DFT results

Crystal; Case; Method; Remark; Result
bond-breaking step CH₃CH₂OH* → CH₂CH₂OH* + H* on chlorine-precovered molybdenum (110), 8.9 Cl nm⁻²; surface cell area 1.12 nm²; rev-vdW-DF2; the layer rearranges into a higher form than its reference, and a lower one may exist; "stretched C-H bond length in the TS geometry (bond breaking) 1.65 angstrom; absolute value of the transition-state imaginary frequency, frozen slab 954 cm^-1; Bader charge on the adsorbate in the transition state (net) -0.35 e; zero-point energy correction to the forward activation energy -0.14 eV"
the reaction chd* → cyclo[CH2CHCHCHCHCH]* + H* on Ru(0001) precovered with 5.9 Cl per nm²; 1.02 nm² cell, chd: 1,3-cyclohexadiene; rev-vdW-DF2; -; "stretched C-H bond length in the TS geometry (bond breaking) 1.57 angstrom; absolute value of the transition-state imaginary frequency, frozen slab 570 cm^-1; Bader charge on the adsorbate in the transition state (net) -0.19 e; zero-point energy correction to the forward activation energy -0.13 eV"
surface reaction CHCCHCHCCH_ads → CHCCHCHCC_ads + H_ads on single-crystal Rh(100); -; rev-vdW-DF2; -; "stretched C-H bond length in the TS geometry (bond breaking) 1.56 angstrom; absolute value of the transition-state imaginary frequency, frozen slab 822 cm^-1; Bader charge on the adsorbate in the transition state (net) -0.81 e; zero-point energy correction to the forward activation energy -0.14 eV"
the reaction C2H6* → C2H5* + H* on Si/Ti-terminated C54-TiSi2(131) (axes a < b < c); -; rev-vdW-DF2; the barrier may be too low, as DFT didn't follow the whole path; "stretched C-H bond length in the TS geometry (bond breaking) 1.81 angstrom; absolute value of the transition-state imaginary frequency, frozen slab 115 cm^-1; Bader charge on the adsorbate in the transition state (net) -0.70 e; zero-point energy correction to the forward activation energy -0.17 eV"
reaction Ir(MeCp)(cod)* → Ir(cyclo[CCH2CH2CHCHCH2CH2CH])(MeCp)* + H* on Ir(211) precovered with 1.1 (MeCp) per nm²; 1.82 nm² cell, cod: 1,5-cyclooctadiene; rev-vdW-DF2; -; "stretched C-H bond length in the TS geometry (bond breaking) 1.43 angstrom; absolute value of the transition-state imaginary frequency, frozen slab 812 cm^-1; Bader charge on the adsorbate in the transition state (net) -0.36 e; zero-point energy correction to the forward activation energy -0.15 eV"
reaction Mo(C6H6)2* → Mo(cyclo[CCHCHCHCHCH])(C6H6)* + H* on Si-terminated tetragonal MoSi2(112) precovered with 3.6 N(CH3)2 per nm²; surface cell area 1.65 nm²; rev-vdW-DF2; the surface itself rearranges; "stretched C-H bond length in the TS geometry (bond breaking) 1.30 angstrom; absolute value of the transition-state imaginary frequency, frozen slab 582 cm^-1; Bader charge on the adsorbate in the transition state (net) -0.48 e; zero-point energy correction to the forward activation energy -0.18 eV"
the reaction Hf(CH3)2Cp2* → Hf(CH2)(CH3)Cp2* + H* on Hf/N-terminated HfN(100); -; rev-vdW-DF2; the barrier may be too low, as DFT didn't follow the whole path; "stretched C-H bond length in the TS geometry (bond breaking) 1.61 angstrom; absolute value of the transition-state imaginary frequency, frozen slab 1003 cm^-1; Bader charge on the adsorbate in the transition state (net) -0.30 e; zero-point energy correction to the forward activation energy -0.12 eV"
step from cyclo[CCHCH₂CHCCHCH₂CH]* and O* (initial state) to cyclo[CCCH₂CHCCHCH₂CH]* and OH* (final state) on the Pt(111) facet; -; rev-vdW-DF2; -; "stretched C-H bond length in the TS geometry (bond breaking) 1.41 angstrom; transition-state H–O distance for the bond being formed 1.29 angstrom; absolute value of the transition-state imaginary frequency, frozen slab 1636 cm^-1; Bader charge on the adsorbate in the transition state (net) -0.61 e; zero-point energy correction to the forward activation energy -0.17 eV"